Simulation summary

Zn₄Ni₂Mn (space group R-3m) / DFT-PBEsol / isotropic aggregate V_S: 2.264 km s⁻¹ / Debye temperature Θ_D from the average sound velocity: 324.5 K
LaAuOS (space group Cmme) / DFT-r2SCAN / atomic volume: 19.5 Å³ per atom
Zn₂RhTa (space group P4mm) / r²SCAN+SOC / density of electronic states g(E) within roughly 0.2 eV on either side of the Fermi level: 0.305 states/eV per atom / Fermi velocity averaged over the Fermi surface: 3.036 10⁵ m/s
NbCsCl₆ (space group R-3), at 4 GPa / DFT-PBEsol / lowest zone-center optical phonon frequency (negative if imaginary): 71.52 cm-1
Ga₅P₃As₂ (space group Cm) / DFT-r2SCAN / hole effective mass (harmonic mean over directions): 0.213 m_e / Voigt–Reuss–Hill shear modulus: 53.68 GPa / Hill-averaged Young's modulus: 132.0 GPa / ν_H: 0.230 / empirically estimated Vickers hardness: 8.106 GPa
SnAgCd₂ (space group F-43m) / DFT-PBEsol / formation energy: 0.11 eV/atom
Fe₂LaGe (space group R-3m) / DFT-PBEsol (remark: doubtful: it relaxed to a cell whose proportions differ from the given one's by over 8%) / theoretical E_g: 0.00 eV
PtCsFrH₂ (space group Cmcm) / DFT-r2SCAN / mean Cs–neighbor distance (5 nearest neighbors): 3.181 Å
CdSbO₂F (space group P2₁/m), +0.5% biaxial strain in the (100) plane / r²SCAN+D3(BJ) / lowest zone-center optical phonon frequency (negative if imaginary): 19.52 cm-1
Si₇C (space group Amm2), -3% biaxial strain in the (010) plane, other dimensions held / DFT-PBEsol / avg. NN distance r_NN: 2.102 Å / minimum first-shell coordination distance d_min of Si: 1.950 Å / d_max from Si to its first coordination shell: 2.338 Å
Pt₅Ti₃ (space group P4/mmm) / DFT-PBEsol / theoretical E_g: 0.00 eV
RbCaH2F (space group P4/mmm), -0.8% uniaxial strain along [100] / PET-MAD-S 1.6+D3(BJ) (machine-learned potential) / strain energy E_s: 0.223 meV/atom / uniaxial stress σ (positive in tension): -0.530 GPa
GeTiO4 (space group Cc), +2% biaxial strain in the (100) plane / HSE12 / theoretical E_g: 6.82 eV
IrFrF₆ (space group R-3) / DFT-PBEsol / C13: 3.52 GPa / C33: 26.19 GPa / C44: 2.26 GPa / largest local magnetic moment (spin contribution): 0.994 μ_B / ν_H: 0.286 / polycrystalline longitudinal sound velocity: 1.613 km s⁻¹
In₂Al₂PAsSb₂ (space group Fmm2), -1% uniaxial strain along [100] / HSEsol / atomic volume: 27.1 Å³ per atom
HgCd₂S₂Te (space group Imm2), +3% biaxial strain in the (010) plane, other dimensions held / DFT (LDA) / strain energy E_s: 18.41 meV/atom / mean in-plane stress σ_∥ (positive = tensile): 3.379 GPa
ZnY₂Sb (space group Amm2) / r²SCAN-L / formation energy: -0.79 eV/atom
Cs2SrMgBi2 (space group P-4m2) / DFT-PBEsol / formation energy: -0.61 eV/atom
TaV₄ (space group R-3m) / r²SCAN+SOC / atomic volume: 14.2 Å³ per atom
TiTaSi (space group I4/mmm), on the lattice of ZrTiSi / DFT-r2SCAN / avg. NN distance r_NN: 2.711 Å / mean distance between the tantalum site and the 5 closest atoms: 2.752 Å
In5Al2As4Bi3 (space group R3m) / SevenNet-l3i5 (machine-learned potential) / Voigt–Reuss–Hill shear modulus: 13.78 GPa / Hill-averaged Young's modulus: 37.20 GPa / C11: 57.33 GPa / C12: 30.72 GPa / C13: 30.92 GPa / C33: 74.15 GPa
Al₄N₃P (space group P3m1) / DFT-r2SCAN (remark: without LO-TO splitting) / highest Γ-point phonon frequency: 780 cm-1
Mo₃Ta₄ (space group R-3m) / DFT-PBEsol / atomic volume: 16.5 Å³ per atom
open-framework Si (Si24), +0.5% biaxial strain in the (010) plane / GFN1-xTB (tight binding) / strain energy E_s: 0.497 meV/atom / mean in-plane stress σ_∥ (positive = tensile): 0.662 GPa
MoCdSrBaO₆ (space group F-43m) / DD-PBE0 / theoretical minimum direct band gap: 4.293 eV
Ga₂In₃P₄As (space group Imm2), -0.5% biaxial strain in the (001) plane / DFT-HSE06 / theoretical E_g: 1.36 eV
Sn₂Be₂P₃As (space group C2), -1.2% biaxial strain in the (001) plane / SevenNet-0+D3(BJ) (machine-learned potential) / atomic volume: 19.7 Å³ per atom
HfS2Br2 (space group P-1) / PET-MAD-S 1.6+D3(BJ) (machine-learned potential) / Voigt–Reuss–Hill shear modulus: 13.21 GPa / Hill-averaged Young's modulus: 33.00 GPa / ν_H: 0.249
Ba4Y3LuO10 (space group Cm) / DFT-r2SCAN (remark: doubtful) / hole effective mass (harmonic mean over directions): 0.921 m_e
NiAs-type BaO (space group P6₃/mmc) / DFT-r2SCAN / atomic volume: 20.5 Å³ per atom
L21 GaNi₂Ta / DFT-r2SCAN / density of electronic states g(E) within roughly 0.2 eV on either side of the Fermi level: 0.504 states/eV per atom / Fermi velocity averaged over the Fermi surface: 3.936 10⁵ m/s
SnSi7 (space group P-4m2), +1% biaxial strain in the (001) plane / DFT-PBEsol / strain energy E_s: 1.904 meV/atom / mean in-plane stress σ_∥ (positive = tensile): 1.435 GPa